Within r2SCAN+rVV10, Pnma LaAsTe(101) on Fm-3m SrSe(100) is found to have a work of separation of 0.419 J/m², a shortest distance across of 3.18 Å and an interface dipole of 0.539 eV.

Pnma TlAgTe(001) on P63/mmc WSe2(0001) was studied in r2SCAN+rVV10 with HSE06 band edges, where its valence offset (film less substrate) equals 0.525 eV and its conduction offset (film less substrate) equals -0.0110 eV.

Within HSE06 with spin–orbit coupling, Cd0.4375Mg0.5625S0.5625Te0.4375/GaSb on InAs(110) (remark: this method failed a lab check: barrier for electrons) is found to have an electron barrier from the first layer into the second of 0.0933 eV.

Within HSE06 with spin–orbit coupling, InAs/GaAs0.125Sb0.875 on GaSb(001) is found to have an electron barrier from the first layer into the second of 0.710 eV, a hole barrier from the first layer into the second of -0.535 eV, a calculated first layer's gap of 0.263 eV and a calculated second layer's gap of 0.438 eV.

GaAs0.9375P0.0625/In0.25Al0.75As0.3125P0.6875 on AlAs0.5625P0.4375(001) was studied in HSE06 with spin–orbit coupling, where its electron barrier from the first layer into the second equals -0.114 eV, its hole barrier from the first layer into the second equals 0.689 eV, its calculated first layer's gap equals 1.44 eV and its calculated second layer's gap equals 2.01 eV.

Within r2SCAN+rVV10 with HSE06 band edges, P3121 Te(10-10) on R-3m RbTbS2(10-14) (remark: 4f levels left out) is found to have a valence offset (film less substrate) of 1.14 eV and a conduction offset (film less substrate) of -1.57 eV.

a film of KHoS2(0001) on InPO4(010) was studied in r2SCAN+rVV10 with HSE06 band edges (remark: 4f levels left out), where its valence offset (film less substrate) equals 3.94 eV and its conduction offset (film less substrate) equals 2.59 eV.

a film of CaAg(010) on SrCO3(001) was studied in r2SCAN+rVV10 with HSE06 band edges (remark: this method failed a lab check: a barrier's change between two metals on one substrate), where its electron barrier equals 0.811 eV and its hole barrier equals 5.59 eV.

Within r2SCAN+rVV10, Ir4Si5(001) grown on Cu2CdSiTe4(001) is found to have a shortest distance across of 2.37 Å and an interface dipole of 0.783 eV.

Within DFT (r2SCAN), a LaSi2/Cd2SeTe(001) Schottky junction is found to have an interface energy of -0.851 J/m².

As measured, the interface of Si with GdAlO3 (hexagonal) has a conduction band offset of 2.1 eV (GdAlO3's edge is the higher, film, internal photoemission). Within r2SCAN+rVV10 with HSE06 band edges, a film of GdAlO3(100) on Si(110), lattice match 2 (remark: 4f levels left out) is found to have a valence offset (film less substrate) of -4.62 eV and a conduction offset (film less substrate) of 1.10 eV.

BaTe3 [P-421m] was studied in r2SCAN+rVV10, where its formation energy equals -1.08 eV/atom.

R32 Ni3S2(10-11) on P63/mmc CuScO2(11-20) was studied in r2SCAN+rVV10 (remark: this method failed a lab check: work of separation), where its work of separation equals 0.923 J/m².

TiRu(110) grown on SrBi2O4(100) was studied in r2SCAN+rVV10 (remark: this method failed a lab check: work of separation), where its work of separation equals 1.66 J/m².

Within r2SCAN+rVV10, a Re(0001) coating on SnO2(110) (remark: this method failed a lab check: a work of adhesion's change between two substrates) is found to have a work of separation of 1.94 J/m², a work of adhesion (at most twice the metal's surface energy) of 1.94 J/m² and a contact angle of 113 degrees.

ZnWO4 [P2/c] (partner: Ag(001), face: (0 1 0)) was studied in DFT (r2SCAN), where its work of adhesion to Ag(001) by r2SCAN equals 0.31 J/m², its wetting ratio with Ag(001) by r2SCAN equals 0.16 and its energy of the interface with Ag(001) by r2SCAN equals 1.15 J/m².

Pm-3m AuZn(110) on Im-3 IrAs3(110) was studied in r2SCAN+rVV10 (remark: this method failed a lab check: work of separation), where its work of separation equals 1.71 J/m².

Within r2SCAN+rVV10 with HSE06 band edges, a film of Bi2OS2(001) on BaH2(100) is found to have a valence offset (film less substrate) of 0.911 eV and a conduction offset (film less substrate) of -2.03 eV.

Pt(110) grown on TlBiTe2(0001) was studied in r2SCAN+rVV10, where its shortest distance across equals 2.56 Å and its interface dipole equals 1.86 eV.

Within r2SCAN+rVV10, P-3m1 SiTe2(01-11) on Pnma Sb2S3(100) (remark: this method failed a lab check: work of separation) is found to have a work of separation of 0.167 J/m².

P6/mmm YGa2(10-11) on F-43m BAs(110) was studied in r2SCAN+rVV10 (remark: this method failed a lab check: work of separation), where its work of separation equals 1.58 J/m².

Within r2SCAN+rVV10, the monolayer InSe/In(001) interface is found to have a unrelaxed work of separation of 0.309 J/m², a spacing of 3.27 Å, a work function of the contact of 4.05 eV and a change of vacuum level on adding the sheet of 0.163 eV.

Within r2SCAN+rVV10 with HSE06 band edges, P63mc MgTe(11-20) on Fm-3m MgSe(100) is found to have a valence offset (film less substrate) of 0.119 eV and a conduction offset (film less substrate) of 0.695 eV.

CsPbCl3(100) grown on ZnGa2Se4(100) was studied in r2SCAN+rVV10, where its work of separation equals 0.204 J/m², its shortest distance across equals 3.32 Å and its interface dipole equals 0.0935 eV.